{"compound": "HfZrIr₂As₂", "space_group": "P4̄m2", "method": "r2SCAN0", "energy of mixing from ZrIrAs and HfIrAs in the F-43m structure [meV/atom]": -0.787}